Computed values

Crystal, Space group, Case, lab value, Method, Result
HfTi₃O₈, "P4̄m2, No. 115", -, -, PBE, theoretical bandgap energy 2.39 eV
HfTi₂CN₂, "P3̄m1, No. 164", -, -, PBEsol, ρλ along the c-axis 13.15 10⁻¹⁶ Ω m²
Ge₅S₂Se₃, "C2/m, No. 12", -, -, PBE, atomic volume 21.5 Å³ per atom
LiCuS, "P4/nmm, No. 129", -, "LiCuS (phase not stated): optical gap = 2.0 eV (indirect transition assumed, sputtered film, optical transmission and reflection)", r2SCAN, theoretical bandgap energy 1.62 eV
Au₂PbSnO₄, "P3̄m1, No. 164", at 2.5 gigapascals, -, PW91, D(E) averaged from about 0.2 eV below to about 0.2 eV above EF 0.356 states/eV per atom
EuSn₂Ge₃, "Pbcm, No. 57", -, -, PBE+U, lattice parameter along the a axis 13.07 Å; lattice parameter b 6.302 Å; c-axis lattice parameter 7.721 Å
Pb₂SnTiO₆, "Pmm2, No. 25", -, -, PBEsol, formation energy from the elements -1.86 eV atom⁻¹
Be₂ZnH₆, "C222, No. 21", -, -, r2SCAN, me* 0.55 m_e